Computed values

- HgSiI2 (Pmma, no. 51): HSE06+D3 formation energy -0.14 eV/atom
- Nb4N5 (I-4m2, no. 119): r2SCAN meta-GGA formation energy -1.21 eV/atom
- Sr2MgF6 (I4/mmm, no. 139): r²SCAN+rVV10 formation energy -4.09 eV/atom
- Tl15Sr16AuBr32Cl16 (P1, no. 1): r²SCAN+rVV10 formation energy -1.92 eV/atom